Computed values

At the PBEsol+DMFT level, Ni$_3$Rh$_2$ (space group I4/mmm) shows a max. long-lived d moment (PM state) of 0.265 Bohr magnetons, a largest instantaneous d-shell magnetic moment of 1.262 Bohr magnetons and a mass enhancement factor of 1.671. According to PBEsol+DMFT, Al$_6$Ru$_2$Nb (space group Fmmm) has a max. long-lived d moment (PM state) of 0.685 Bohr magnetons, a largest instantaneous d-shell magnetic moment of 1.855 Bohr magnetons and a mass enhancement factor of 1.358. According to PBEsol+DMFT, CuAgF$_6$ (space group P312) has a max. long-lived d moment (PM state) of 0.274 Bohr magnetons and a largest instantaneous d-shell magnetic moment of 0.963 Bohr magnetons. According to PBEsol+DMFT, CoIrSc$_2$ (space group Fm$\bar{3}$m) has a max. long-lived d moment (PM state) of 0.326 Bohr magnetons, a largest instantaneous d-shell magnetic moment of 1.445 Bohr magnetons and a mass enhancement factor of 1.580. At the PBEsol+DMFT level, MgZr3Ir2NiIn2 (space group Amm2) shows a max. long-lived d moment (PM state) of 0.030 Bohr magnetons, a largest instantaneous d-shell magnetic moment of 0.930 Bohr magnetons and a mass enhancement factor of 1.033. At the PBEsol+DMFT level, Co$_2$YSi$_2$ (space group I4/mmm) (at a pressure of 20 GPa) shows a max. long-lived d moment (PM state) of 0.090 Bohr magnetons, a largest instantaneous d-shell magnetic moment of 1.339 Bohr magnetons and a mass enhancement factor of 1.183. At the PBEsol+DMFT level, KCdCrBr6 (space group P312) shows a max. long-lived d moment (PM state) of 3.136 Bohr magnetons and a largest instantaneous d-shell magnetic moment of 3.309 Bohr magnetons. At the PBEsol+DMFT level, Pb$_2$ZnFeO$_6$ (space group R3) (with the lattice vectors of FeZnSn$_2$O$_6$) shows a max. long-lived d moment (PM state) of 3.666 Bohr magnetons and a largest instantaneous d-shell magnetic moment of 3.842 Bohr magnetons.